Calculated properties

Q: What does BEEF-vdW give for a CaMnRuSi2(100) slab (space group #119) (4.0 Å slab)?
A: The near-Fermi-level density of states (DOS, window half-width ≈ 0.2 eV) is 0.595 states/eV per atom, the spin polarization near the Fermi level is 16.14 % and the largest on-site spin moment is 3.610 μB.

Task: estimate the r2SCAN meta-GGA result for ordered Ba2As0.5P0.5 (space group #123).
Answer: volume 39.0 A^3/atom